Calculated properties

With RPBE + harmonic transition-state theory on rescaled rev-vdW-DF2 geometries and vibrations, we obtain for N in-diffusion at the Si/Ti-terminated C54-TiSi₂(131) surface (axes a < b < c, the most weakly bound atom of an adsorbed layer of 9.5 N atoms/nm² (7 per cell), with the others left on the surface, from its most stable site up to 2.15 Å deep to that 2.15 to 4.3 Å deep) (remark: not checked against measurements; the layer reconstructs the surface, and other reconstructions may be lower) a log₁₀(k/s⁻¹) at 200 °C of -8.1, a log₁₀(k/s⁻¹) at 300 °C of -4.4 and a log₁₀(k/s⁻¹) at 400 °C of -1.8.
With PBE0-D3(BJ) on r2SCAN+rVV10 geometries, we obtain for the reaction Si-O + HCl → Si-Cl + H-O of one molecule with one Si-O bond in Si₄O₅N₂ (amorphous) (attack at the Si of one SiO2N2 unit, 1.61 Å bond taken as typical, leaving O shared by 2 Si with a bridging angle of 167°) (remark: barely checked against measurements; a learned potential made the glass; probably about 0.2 eV too low, to judge by coupled cluster on molecules; the highest of 2 saddles; a higher saddle may lie on the way) a relative TS energy ΔETS (w.r.t. the gas-phase reactant and guest-free glass) of 1.49 eV and an activation energy Ea from the lowest-energy pre-reaction state at the bond of 1.02 eV.
With DFT-HSE06, we obtain for a Sc–vacancy defect pair (Sc_Si–V_Si) in 4H-silicon carbide (Si h site and Si k site, spin polarization 2 μB at q=-1, 3 μB at q=-2, metastable atomic arrangement at q=-1) (remark: the same atoms are lower as another defect; may be a broken-symmetry spin state; the spin is unsure; the pair isn't bound at some charges; such values missed their lab check) a 0 K emission peak width (FWHM) for capture of a CBM electron by the -1 charge state of 0.32 eV and a PL FWHM (0 K, hole capture, initial charge -2) of 0.32 eV.
With r2SCAN+rVV10, we obtain for an individual Re atom on an uncovered TaC(100) substrate (remark: this method missed its lab check on barriers; functionals disagree on its spin) a surface migration energy by the hopping mechanism, easiest direction of 0.389 eV.
Calculations on zinc blende AlN with Be on 12.5% of the cation sites and Hf on 12.5% of the cation sites (stress-free, one quasi-random Al36Be6Hf6N48 cell) with r2SCAN+rVV10 yield an average AIM (Bader) charge of Al of 2.49 e, an average AIM (Bader) charge of Hf of 2.29 e, an average AIM (Bader) charge of Be of 1.73 e and an average AIM (Bader) charge of N of -2.37 e.
Calculations on interstitial Pt in wurtzite AlN (P63mc) (neutral, 1e20 defects/cm³, averaged over directions) with PBEsol (partly with r2SCAN force constants) + T-matrix and Boltzmann transport (remark: the same calculation in r2SCAN missed its lab check) yield a drop in κ_lat at T = 300 K of 78 % and a Δ(1/κ) at 300 K of 11 m K/kW.
With LAK on r2SCAN geometries, we obtain for an O atom (of a hydroxyl; neighbours Ga at 1.97 Å (which has 5 O), Ga at 2.09 Å (5 O), Ga at 2.25 Å (5 O); H at 0.964 Å; 0.96 Å from the defect) at interstitial H (charge -1; as a hydroxyl; nearest metals Ga at 2.6 Å, Ga at 2.6 Å, Ga at 2.8 Å, Ga at 2.8 Å and In at 3.0 Å) in amorphous In-Ga mixed oxide with a molar In-to-Ga ratio of 1:5 (remark: such values missed their lab check; a learned potential made the glass; the structure isn't a minimum in HSE06; metals trap two of the electrons, and in HSE06 such forms are almost never as stable as charge +1; includes a lasting rearrangement of the glass) a ¹⁷O QCC (C_Q) of -7.17 MHz and an EFG asymmetry parameter η of 0.46.
With DFT-PBEsol, we obtain for layered hexagonal (held flat) AlN with C on 2.08% of the anion sites and O on 2.08% of the anion sites (unstrained Al₄₈CN₄₆O supercell) (remark: not checked against measurements) an a lattice parameter of 3.300 Å and a c-axis lattice constant of 4.164 Å.
With r2SCAN-D4/SMD//B3LYP-D4, we obtain for F⁻-mediated splitting of Sc(OH)F(H₂O)-NHSc(OH)₂(H₂O) (ScN model cluster) at its Sc–N bond under aqueous conditions (pathway with the entering group first bound to the metal, at 1 M etchant with 3 more explicit waters) (remark: this method missed its lab check; the change with temperature is unreliable; the metal has fewer neighbors than in many solids, so may react far more easily than its film; the metal may hold too few waters; ωB97M-V's barriers on metals are below measured ones; forms with a further bridge, which can be much lower, were left out) a log10 k (Eyring, per bond, k in s⁻¹, 80 °C, 1 M etchant) of 6.2.
With rev-vdW-DF2, we obtain for an ordered monolayer of the amine C18H39N (R-NH2 → RNH2*, R = octadecyl) on clean wurtzite ZnO(101̄0) (3.98 molecules per square nanometre, with 2 in the computational cell) (remark: this kind of calculation missed its lab check) a ML thickness (top atom of uncoated substrate to top atom of film, leaving out H) of 17.2 Å.
Calculations on the gas-phase insertion Ti(CH3)Cl3 + SiF2 → Ti(SiF2CH3)Cl3 with transition-state theory with Eckart tunneling on ωB97M-V//ωB97X-D3(BJ) (remark: this method missed its lab check on rates; may be far slower at low pressure) yield a log10 k_HPL at 100 °C (k in cm³/molecule/s) of -15.9, a log10 k_HPL at 200 °C (k in cm³/molecule/s) of -15.5, a log10 k_HPL at 300 °C (k in cm³/molecule/s) of -15.3 and a log10 k_HPL at 400 °C (k in cm³/molecule/s) of -15.2.
Calculations on a Zn atom (neighbours O at 1.91, 1.97 and 2.03 Å; H at 1.66 Å; nearest metal Zn at 2.83 Å; 1.66 Å from the defect) at an O vacancy holding one H (charge +1; as H on metal; the missing O was bonded to 4 Zn; nearest metals Zn at 1.7 Å, Zn at 1.9 Å, Zn at 2.1 Å, Zn at 2.4 Å and Zn at 3.4 Å) in amorphous Ga-Zn mixed oxide with a molar Ga-to-Zn ratio of 1:2 with HSE06 on r2SCAN geometries (remark: such values missed their lab check; a learned potential made the glass; the sign means little, as η is near 1) yield a ⁶⁷Zn quadrupole coupling C_Q (eQV_zz/h) of 15.8 MHz and an EFG asymmetry parameter η of 0.94.
With PBEsol (partly with r2SCAN force constants) + T-matrix and Boltzmann transport, we obtain for Ga-site Co in zinc-blende gallium antimonide (#216) (defect charge -1, spin moment 3 μB, concentration 1·10²⁰ cm⁻³, neglecting scattering by free electrons and holes) (remark: the same calculation in r2SCAN missed its lab check on dopants that give free carriers; leaves out scattering by the defect's spin or reorientation; the host's gap nearly or wholly closes in this functional) a lattice thermal conductivity at 300 K with defect scattering from the mass difference only of 29.7 W m⁻¹ K⁻¹.
With B2GP-PLYP-D3(BJ)//ωB97X-D3(BJ), we obtain for the gas-phase ion-pair formation e⁻ + InMe2(iPr-amd) → InMe2⁺ + iPr-amd⁻ + e⁻ (iPr-amd: N,N'-diisopropylacetamidinato) (remark: not checked against measurements) a thermochemical threshold at 0 K of 7.73 eV.
Calculations on a vacant arsenic site near the boundary between the Al₂O₃ overlayer and indium-terminated InAs(001) (2.0 Å beneath interface 1 in InAs, upper cation-terminated (001) InAs–Al₂O₃ interface) with HISS (remark: one site in one model; one charge is only metastable; includes a wider rearrangement of the stack; the defect moves or rebonds away from this site; the same calculation in HSE06 missed its lab check) yield a Fermi level position above the InAs VBM where the stable charge state changes between 0 and -1 of 1.39 eV, a Fermi level position above the InAs VBM where the stable charge state changes between -1 and -2 of 1.93 eV and a Fermi level position above the InAs VBM where the stable charge state changes between -1 and -3 of 1.64 eV.
Calculations on the reaction Ru(tmm)(CO)3* → Ru(tmm)(CO)2* + CO* on Ru(10-15) precovered with 2.4 tmm per nm² (1.69 nm² cell, tmm: trimethylenemethane) with optB88-vdW//rev-vdW-DF2 (remark: the same calculation in rev-vdW-DF2 missed its lab check on clean surfaces' barriers; a ligand is bound by another atom than usual) yield a reaction barrier measured from the adsorbed reactant of 0.00 eV.